Bi on Y's site in YAG (Y3Al5O12) (Ia-3d) was studied in HSE06, where its distance from the Bi atom to its nearest neighbour, O (charge +2) equals 2.19 Å, its displacement of the Bi atom from the lattice site (charge +2) equals 0.00 Å, its distance from the Bi atom to its nearest neighbour, O (charge +1) equals 2.28 Å, its displacement of the Bi atom from the lattice site (charge +1) equals 0.00 Å, its distance from the Bi atom to its nearest neighbour, O (charge 0) equals 2.38 Å and its displacement of the Bi atom from the lattice site (charge 0) equals 0.00 Å.

Within rev-vdW-DF2, the reaction SiHCl2* → SiHCl* + Cl* on Rh(100) (remark: further bonds break past the saddle) is found to have a Si-Cl distance in the transition state (breaking bond) of 2.38 Å, a magnitude of the transition state's imaginary frequency (rigid slab) of 65 cm-1, a net Bader charge on the adsorbate in the transition state of 0.14 e and a zero-point correction to the forward barrier of -0.01 eV.

perovskite BaZrO3 with 1 Sc for Zr and 1 Ta for Zr in 8 formula units (lowest arrangement found, stress-free, space group P2/m, pseudocubic axes a ≤ b ≤ c, single domain at 0 K and fixed strain) was studied in LDA (remark: the same calculation in r2SCAN+rVV10 missed its lab check; its symmetry isn't settled), where its mean static permittivity equals 52.2, its static permittivity along a equals 54.6, its static permittivity along b equals 51.3 and its static permittivity along c equals 50.6.

Within r²SCAN, Pd substituting for Ge at the 30° Shockley partial in Ge (Fd-3m, cubic) (Burgers vector 1/6⟨112⟩, line along ⟨110⟩, glide plane (111), core structure: glide set, with its core atoms paired along the line, one defect per 16.1 Å of line) (remark: not checked against measurements) is found to have a transition level above the bulk valence band (0/-1, at the core) of 0.17 eV, a transition level above the bulk valence band (+1/0, in the bulk) of 0.03 eV and a transition level above the bulk valence band (0/-1, in the bulk) of 0.31 eV.

Within r2SCAN on r2SCAN+rVV10 geometries, a Si atom (in Cl3Si; bonded to 3 Cl, and to S of the surface) of reacted SiCl4 (split into Cl3Si (on S and Zn) and Cl (on Zn)) on bare zinc-blende ZnS(110) (adsorption density 0.82 nm⁻²) (remark: other products may be lower) is found to have a Bader charge of Si (ground state) of 2.78 e, a Bader charge of Si (with the core hole, counting its charge) of 1.90 e and an adsorbate's gain of Bader electrons with the core hole (which overstates the charge transfer) of 0.89.

Within r2SCAN with semicore states, an O atom (bonded to 1 In, 1 Ga and 1 Zn at 1.85 to 2.07 Å) in amorphous indium gallium zinc oxide with an atomic ratio of In:Ga:Zn = 5:1:3 (defect-free, melt-quenched sample 6) (remark: such values missed their lab check; a learned potential made the glass) is found to have a quadrupole coupling C_Q of ¹⁷O of 4.07 MHz.

Within r²SCAN, an O atom (bonded to 2 In, 1 Ga and 1 Zn; 3.24 Å from the defect) at interstitial H (charge -1; as H on metal; nearest metals In at 1.8 Å, In at 1.9 Å, Ga at 2.9 Å, Ga at 3.0 Å and Ga at 3.1 Å) in amorphous In-Ga-Zn oxide (In:Ga:Zn = 3:2:1) (remark: not checked against measurements; a learned potential made the glass; usually not the lowest form at this charge; includes a lasting rearrangement of the glass; without the cell's charged background, about 0.2 eV higher per unit of positive charge; with the core hole its sign may differ) is found to have an initial-state O 1s binding-energy shift (relative to its element's mean in the defect-free film) of 0.40 eV and an initial-state O 1s binding-energy shift (relative to the same atom without the defect) of 0.01 eV.

Within r²SCAN, wurtzite AlN:Mg,Zr (25 cation% Mg, 25 cation% Zr, substituted only in every second basal plane) (Al24Mg12Zr12N48 supercell, cell shape and volume relaxed to zero stress) is found to have a longitudinal sound speed along c at open circuit of 7.82 km/s.

Within r²SCAN, Al on Ta's site in a stack of amorphous Ta2O5 between TiN(001) electrodes with 5.2 more O per nm² (10.0 Å from the electrode's outer plane at interface 1, in the amorphous Ta2O5, at a site bonded to 7 O, 8.6×10¹³ per cm²) (remark: one site in one model; includes a wider rearrangement of the stack; a lone defect's would differ; not checked against measurements) is found to have a formation energy at the electrode's Fermi level (against fcc Al and bcc Ta) of 1.48 eV.

The B–vacancy pair in C (Fd-3m, cubic) (spin magnetic moments of 1 and 2 μB in charge states 0 and -1, respectively) was studied in HISS (remark: such values missed their lab check), where its relaxation energy (charge 0, from the geometry of charge -1) equals 0.19 eV, its Huang Rhys factor (charge 0, from the geometry of charge -1) equals 2.7, its effective phonon energy (charge 0, along the 0/-1 configuration coordinate) equals 71 meV, its relaxation energy (charge -1, from the geometry of charge 0) equals 0.18 eV, its Huang Rhys factor (charge -1, from the geometry of charge 0) equals 2.7 and its effective phonon energy (charge -1, along the 0/-1 configuration coordinate) equals 68 meV.

Within B2GP-PLYP-D3(BJ)//ωB97X-D3(BJ), the gas-phase ion-pair formation e⁻ + MgCpPh → MgCp⁺ + Ph⁻ + e⁻ (remark: not checked against measurements) is found to have a thermochemical threshold energy at 0 K of 8.72 eV.

An O atom (bonded to 1 In, 2 Ga and 1 Zn; to 1 In, 1 Ga and 1 Zn without the defect; 3.61 Å from the defect) at an O vacancy holding one H (charge -1; as H on metal; the missing O was bonded to 1 In, 2 Ga and 1 Zn; nearest metals Zn at 1.6 Å, Ga at 2.0 Å, Ga at 2.1 Å, In at 2.5 Å and Ga at 2.9 Å) in amorphous indium gallium zinc oxide with an atomic ratio of In:Ga:Zn = 2:3:1 was studied in LAK on r2SCAN geometries (remark: such values missed their lab check; a learned potential made the glass; it may ionize in a larger cell; metals trap two of the electrons, and in HSE06 such forms are almost never as stable as charge +1), where its quadrupole coupling C_Q of ¹⁷O equals -3.63 MHz.

The reaction O-H* + Si2Cl6 → O-Si(SiCl3)Cl2* + HCl (first ligand exchange; SiCl3 = trichlorosilyl) on amorphous Al2O3 with 7.2 OH per nm² (1.11 nm² cell) was studied in r2SCAN+rVV10 (remark: one patch of a glass that a learned potential made; other bonds change too), where its Bader charge of the reacting O atom at the transition state equals -1.57 e, its Bader charge of the reacting H atom at the transition state equals 0.60 e, its Bader charge of the reacting Si atom at the transition state equals 2.31 e and its Bader charge of the reacting Cl atom at the transition state equals -0.67 e.

A C atom (in C5H4; bonded to H and 2 C, and to Ir of the surface; C-C 1.42 to 1.48 Å, C-surface Ir 2.32 Å; one of 2 alike) of the adsorbed product of the step C5H5* → C5H4* + H* (earlier: Cp is adsorbed alone) on clean Ir(111) surface (adsorption density 0.98 nm⁻²) was studied in r2SCAN on r2SCAN+rVV10 geometries (remark: the product may have lower forms), where its Bader charge of C (ground state) equals -0.10 e, its Bader charge of C (with the core hole, counting its charge) equals -1.18 e and its adsorbate's gain of Bader electrons with the core hole (which overstates the charge transfer) equals 0.87.

An O atom (bonded to 1 In and 2 Ga; 3.29 Å from the defect) at an O vacancy (charge +2; the missing O was bonded to 3 Ga; nearest metals Ga at 2.1 Å, Ga at 2.4 Å, Ga at 2.5 Å, In at 3.2 Å and Ga at 3.3 Å) in non-crystalline In-Ga oxide of metal composition In:Ga = 1:2 was studied in r²SCAN (remark: not checked against measurements; a learned potential made the glass; without the cell's charged background, about 0.2 eV higher per unit of positive charge; with the core hole its sign may differ), where its initial-state O 1s binding-energy shift (relative to its element's mean in the defect-free film) equals 0.36 eV and its initial-state O 1s binding-energy shift (relative to the same atom without the defect) equals -0.06 eV.

zincblende AlN with 2.08% of the cations replaced by Ti and 2.08% of the anions by C (cell and ions relaxed to zero stress, single Al47TiCN47 SQS cell) was studied in r2SCAN+rVV10 (remark: not checked against measurements), where its lattice constant a equals 4.374 Å.